First-principles data

compound	space group	system	functional	remark	result
amorphous In-Ga-Zn oxide (In:Ga:Zn = 3:1:2)	-	Zn atom (bonded to 4 O; 3.58 Å from the defect) at an O vacancy (charge 0; the missing O was bonded to 1 In, 1 Ga and 2 Zn; nearest metals Ga at 1.7 Å, In at 1.9 Å, Zn at 2.4 Å, Zn at 2.9 Å and Zn at 2.9 Å)	r2SCAN	such values missed their lab check; a learned potential made the glass; includes a lasting rearrangement of the glass	⁶⁷Zn quadrupole coupling constant (C_Q) 26.7 MHz; electric field gradient asymmetry parameter 0.88
clean tungsten (110) versus OH-terminated amorphous SiO2 (4.1 OH/nm²)	-	initial uptake of (cyclopentadienyl)tris(dimethylamido)hafnium after the inhibitor 3-hexyne (100 Pa; a layer with a one-molecule gap in each cell wherever it stays), under 10 Pa of precursor	transition-state theory on optB88-vdW//r²SCAN+rVV10 (no better than guessing on published processes)	r2SCAN+rVV10 missed its lab check on sticking probabilities; first steps on ideal surfaces, not a film's selectivity; one patch of a glass that a learned potential made; the slab has a lower form; this approach missed its lab check on selectivity; uptake on W(110) is rough	decadic logarithm of the uptake rate ratio r(W(110))/r(SiO2) at 150 °C -10.3; decadic logarithm of the uptake rate ratio r(W(110))/r(SiO2) at 250 °C -10.5; decadic logarithm of the uptake rate ratio r(W(110))/r(SiO2) at 350 °C -10.5
product complex of the gas-phase protolysis Ru(C2H5)Cp(CO)2 + N2H4 → Ru(NH2NH)(C2H5)(CO)2 + CpH	-	S = 0	PW6B95-D3(BJ)//ωB97X-D3(BJ)	not checked against measurements	298 K enthalpy referenced to the isolated reactants 73.7 kJ mol⁻¹
MoOF4 + SiH4 → Mo(SiH3)(OH)F4 (addition, gas phase)	-	-	ωB97X-D3(BJ)	-	Hirshfeld atomic charge on molybdenum in reactant 1 1.13 e; H–Si interatomic distance for the bond undergoing reaction in the second reactant 1.48 angstrom; MBO of the reacting H–Si bond in reactant 2 0.96
cleavage of the CH2F–CH2 bond in gas-phase CH2FCH2	-	parent molecule: 2-fluoroethyl radical	CCSD(T)//ωB97X-D3(BJ)	not checked against measurements	bond dissociation energy D_0 4.25 eV
clean GaN(11-20)	-	reaction AlCH3(g) → AlCH3* (adsorption of a growth species), 1.14 nm² cell	HSE06-D3(BJ)//r²SCAN+rVV10	its k-points omit Γ, so the gap may be too wide	theoretical gap of the thin slab with its surface states (before adsorption) 3.94 eV; highest occupied level of the slab (before adsorption, relative to vacuum) -6.65 eV; lowest unoccupied level of the slab (before adsorption, relative to vacuum) -2.70 eV; theoretical gap of the thin slab with its surface states (with the molecule adsorbed) 3.26 eV; highest occupied level of the slab (with the molecule adsorbed, relative to vacuum) -5.41 eV; lowest unoccupied level of the slab (with the molecule adsorbed, relative to vacuum) -2.16 eV
SiO2 on the polar faces of GaN	-	Ga atom (bonded to 4 N at 1.94 to 1.97 Å; 4.9 Å from the defect's centre; 5.9 Å into the GaN from the interface at the Ga face (0001) of GaN) at interstitial H (charge -1; 5.2 Å into the GaN from the interface at the Ga face (0001) of GaN) in a stack	HSE06	one small model of the interface	Ga IAO charge (ground state) 0.86 e
single chlorine atom substituted into the rhodium lattice 1.8 Å beneath the (100) face	-	-	BEEF-vdW on rescaled rev-vdW-DF2 geometries	the same calculation in rev-vdW-DF2 missed its lab check on pure metals; metastable, as the impurity lies over 1 eV lower away from the site	reaction energy for substituting Cl for Rh, consuming HCl(g) and yielding ½ H2(g) and Rh(s) 3.63 eV; segregation energy relative to the equivalent site 3.7 Å below the surface (negative if this site is favored) 0.16 eV
polar orthorhombic (Pca21) HfO2 with Mg on 6.25% of the cation sites and compensating vacancies on 3.12% of the O sites	-	(001) film at 0% biaxial strain, one quasi-random Hf30Mg2O62 cell, single domain, axis 1 the long one and 3 along the polarization as counted from fluorite	PBEsol	not checked against measurements	elastic stiffness C11 355 GPa; elastic stiffness C22 374 GPa; elastic stiffness C33 385 GPa; elastic stiffness C23 129 GPa; elastic stiffness C13 111 GPa; elastic stiffness C12 142 GPa
the aqueous cleavage of the Si-O bond of Si(NHSiH3)2(OH)-OSiH3 (a cluster model of silicon oxynitride) by HF with H3O⁺	-	3 further explicit waters, etchant at 1 mol/L, its parts already together, associative path	ωB97M-V/SMD//B3LYP-D4	this method missed its lab check; in ωB97M-V/SMD it lies below a neighboring minimum, so is no barrier from that side	ΔG(TS4) vs. separated reactants (2 H transfers, 25 °C) -11.6 kJ mol⁻¹
a-InGaZnO (In:Ga:Zn = 5:1:3)	-	O atom (bonded to 1 In, 1 Ga and 1 Zn; 2.78 Å from the defect) at interstitial H (charge -1; as a hydroxyl; nearest metals Zn at 2.4 Å, Ga at 2.5 Å, In at 2.6 Å, In at 2.7 Å and In at 2.8 Å)	r2SCAN	not checked against measurements; a learned potential made the glass; metals trap two of the electrons, and in HSE06 such forms are almost never as stable as charge +1; without the cell's charged background, about 0.2 eV higher per unit of positive charge; with the core hole its sign may differ	initial-state ΔBE(O 1s) vs. the O mean in the defect-free film 0.02 eV; defect-induced initial-state shift in the O 1s binding energy of the same atom 0.15 eV
a-InZnO (In:Zn = 1:2)	-	O atom (bonded to 2 In and 2 Zn at 2.01 to 2.13 Å), melt-quench model no. 1, without defects	r²SCAN with semicore states	such values missed their lab check; a learned potential made the glass	¹⁷O quadrupole coupling C_Q (eQV_zz/h) -3.48 MHz
gaseous BMe2(CH2tBu)	-	name: dimethyl(neopentyl)borane	ωB97M-V without VV10//ωB97X-D3(BJ)	not checked against measurements	electronic contribution to the mean static polarizability 15.3 Å³
alpha-quartz SiO2	P3221	interstitial vanadium, in the most stable geometry along its diffusion pathway	PBEsol	the supercell may bias an open shell's anisotropy; not checked against measurements	algebraically smallest eigenvalue of P_ij, the elastic dipole tensor, in the +2 charge state with E_F at the valence-band edge (positive if the crystal expands) -1.7 eV; median eigenvalue of P_ij for q = +2 and E_F = E_v (positive = lattice expansion) -0.3 eV; largest eigenvalue of the defect force-dipole tensor at charge +2, with the Fermi level at the valence band edge (positive when the defect expands the lattice) 4.0 eV
Sn-doped t-ZrO2 (P42/nmc, 6.25% Sn on cation sites)	-	relaxed lattice parameters and positions (zero stress), one Zr30Sn2O64 SQS, no configurational averaging	r²SCAN+rVV10	not checked against measurements	shortest pseudocubic lattice parameter 5.083 angstrom; middle pseudocubic lattice parameter 5.083 angstrom; longest cell edge in the pseudocubic setting 5.217 angstrom
monoclinic ZrO2	-	oxygen divacancy (V_O–V_O), charge +1, spin 1/2, on the O site with 4 Zr at a mean 2.21 Å and the O site with 3 Zr at a mean 2.09 Å, about C1 symmetry, nucleus: Zr with 6 O at 2.05 to 2.18 Å, 4.14 Å from the atom with the most spin	r²SCAN on HSE06 geometries	not checked against measurements	quadrupolar coupling constant of ⁹¹Zr -63.8 MHz
Ga–Re pair (neutral atoms, isolated)	-	lowest electronic state found, classical scattering, repulsive part of the potential, Ga projectile on a stationary Re target, lab-frame energy	scalar-relativistic r²SCAN	not checked against measurements	nuclear stopping cross section per target atom at a projectile energy of 137 eV 246 eV Å²; nuclear stopping cross section per target atom at a projectile energy of 412 eV 472 eV Å²; nuclear stopping cross section per target atom at a projectile energy of 1374 eV 897 eV Å²; nuclear stopping cross section per target atom at a projectile energy of 4123 eV 1520 eV Å²
oxidation of the Si–Ge bond in Si(GeH3)(OH)2-GeH3 (a cluster model of SiGe) by aqueous H2O2 in the presence of H3O⁺	-	+3 explicit H2O, [preassociated etchant] = 1 M, stepwise oxidation	LC-ωPBE-D3(BJ)/SMD//B3LYP-D4	this method missed its lab check	complexation free energy at 25 °C (reactant complex minus separated reactants) 4.6 kJ mol⁻¹; free energy of activation from the separated reactants to the first transition state at 25 °C (Si–O bond formation with 2 hydrogen transfers) 53.1 kJ mol⁻¹; ΔG of the adduct intermediate with respect to the separate reactants at 25 °C 49.2 kJ mol⁻¹; ΔG(TS2) vs. separated reactants (Ge–O forming, Si–Ge and O–O breaking, H transfer, 25 °C) 94.3 kJ mol⁻¹; relative Gibbs energy of the post-reaction complex (25 °C, separated reactants as zero) -463.6 kJ mol⁻¹
bare, unpassivated NiSi(010) (space group No. 62, Pnma setting, b shortest)	-	surface Ni atom (bonded to H and 5 Si, and to Al of the adsorbate; 0.2 Å above the adsorbate-free surface's top heavy atom) beside intact adsorbed AlH3(NMe3), coverage 0.89 × 10¹⁴ cm⁻²	PBEsol ΔSCF on r²SCAN+rVV10 geometries	its lab check passed, but had no case like this; the thin slab distorts; the surface is metastable, as it has a lower form; at best metastable, as a reacted form is lower	binding energy offset of the nickel 2p3/2 photoemission peak from the substrate's own peak -0.49 eV
gas-phase reaction [La(OH)3]2 → 2 La(OH)3	-	-	PBE0-D3(BJ)	not checked against measurements	ΔH_diss at 298 K 208.8 kJ mol⁻¹; reaction entropy at 298 K and 1 bar 174 J/(mol K)
GaAs	F-43m	ordered Y-for-Ga substitution (1 per 8 Ga sites), cell formula Ga7YAs8, SG F-43m, charge 0, tensile axis [111], other σ_ij = 0	r2SCAN	-	separation of the gallium–arsenic neighbours most extended by the load at 0% applied tensile strain 2.514 angstrom; separation of the gallium–arsenic neighbours most extended by the load at 1% applied tensile strain 2.534 angstrom; separation of the gallium–arsenic neighbours most extended by the load at 2.5% applied tensile strain 2.566 angstrom; separation of the gallium–arsenic neighbours most extended by the load at 5% applied tensile strain 2.628 angstrom; separation of the gallium–arsenic neighbours most extended by the load at 7.5% applied tensile strain 2.706 angstrom; separation of the gallium–arsenic neighbours most extended by the load at 10% applied tensile strain 2.805 angstrom
gas-phase dissociative ionization e⁻ + SnMe3(NH2) → SnMe2(NH2)⁺ + CH3 + 2 e⁻	-	-	PBE0-D3(BJ)//ωB97X-D3(BJ)	not checked against measurements	thermochemical onset at 0 K 8.94 eV
wurtzite GaN with Y on 33.3% of the cation sites	-	(0001) film at -1% biaxial strain, one quasi-random Ga32Y16N48 cell, single domain	r²SCAN+rVV10	not checked against measurements	elastic stiffness C11 236 GPa; elastic stiffness C12 132 GPa; elastic stiffness C13 123 GPa; elastic stiffness C33 228 GPa; elastic stiffness C44 55 GPa
layered hexagonal phase of AlN containing calcium at 8.33% and silicon at 8.33% of the cation sites, constrained to stay flat	-	epitaxial constraint: wurtzite-phase (0001), biaxial strain 0%, single quasirandom configuration, Al40Ca4Si4N48	r2SCAN	not checked against measurements	lattice constant a 3.145 angstrom; unit-cell parameter c 4.493 angstrom